LDA run on NiTeS in P3m1, #156, 2D form, 1L (remark: doubtful: it includes the strain energy of another functional's geometry) finished: formation energy = -0.1 eV/atom
r²SCAN+rVV10 run on SrIn5 in P6/mmm, (10-10) surface, 17.9 Å film finished: density of states within about 0.2 eV of the Fermi level = 0.555 states/eV per atom
PET-OMAD-S (machine-learned potential) run on CaAuAl in P-62m, #189 finished: formation energy = -0.7 eV/atom
r²SCAN run on YSc3Cu4 in P4/mmm, Ti substituting for Sc (site 1 of 3), 1 in 12 finished: lattice constant a = 4.636 Å, lattice constant c = 6.602 Å, mean distance from the doped site to its 8 nearest neighbours = 2.650 Å, change in volume per atom = -0.931 %
vdW-DF2 run on Ta2Rh5Ni in Pbam, neutral Rh vacancy (site 3 of 3), 32-atom cell, from the pure elements (remark: doubtful: it includes the strain energy of another functional's geometry) finished: formation energy = 1.1 eV
r²SCAN50 run on NaRhSe2 in R-3m, #166, Rh_Se⁰ defect, 28 atoms/cell finished: calculated gap between filled and empty levels = 3.678 eV, net spin moment of the cell = 1 μB, largest spin moment on one atom = 1.152 μB
GGA-PBEsol run on La3Ir2PtSn3 in P31m, #157 finished: density of states within about 0.4 eV of the Fermi level = 0.476 states/eV per atom
GGA-PBEsol run on W5Mo3 in R32, #155 finished: shear modulus (Hill average) = 129.1 GPa, Young's modulus (Hill average) = 338.8 GPa, elastic constant C11 = 463.6 GPa, elastic constant C12 = 199.9 GPa, elastic constant C13 = 239.6 GPa, elastic constant C33 = 422.3 GPa
HSE06 run on TaRu2 in I41/amd, #141 finished: calculated band gap = 0.0 eV
HSE06 run on B2 VRu in Pm-3m, #221, Si_V defect, 1 out of 16 finished: substitution energy = -2.3 eV
GGA-PBEsol run on Ti3Cu2AgS8 in R-3m, #166 finished: density of states within about 0.4 eV of the Fermi level = 0.411 states/eV per atom, shear modulus (Hill average) = 26.71 GPa, Young's modulus (Hill average) = 73.33 GPa, elastic constant C11 = 141.8 GPa, elastic constant C12 = 65.08 GPa, elastic constant C13 = 74.77 GPa
r²SCAN run on W4Mo5 in I4/mmm, #139, Cr_W defect, 1 out of 12 finished: lattice constant a = 9.447 Å, lattice constant c = 3.147 Å, mean distance from the doped site to its 8 nearest neighbours = 2.701 Å, change in volume per atom = -0.930 %
r²SCAN run on MoVSe2Te2 in P3m1, #156, W_Mo defect, 1 out of 4 (remark: doubtful: it includes the strain energy of another functional's geometry) finished: substitution energy = 0.5 eV
AM05 run on Sc4Ir2Au in R-3m, #166, Cd_Au defect, 1 out of 4 finished: density of states within about 0.4 eV of the Fermi level = 0.627 states/eV per atom
WC run on RuRhNiAl3 in P4mm finished: density of states within about 0.4 eV of the Fermi level = 0.319 states/eV per atom
GGA-PBEsol run on Au8In in C2/m, (100) surface, 17.2 Å film finished: surface energy = 1.1 J/m2